Calculated properties

## W self-diffusion along the Σ13 (510)[001] symmetric tilt grain boundary in bcc W
DFT (r2SCAN) results
remark: this method missed its lab check; a lower path may exist
activation energy for W vacancy migration along [001]: 1.31 eV
activation energy for W vacancy migration along [1-50]: 3.47 eV
W self-interstitial Em ∥ [001]: 0.97 eV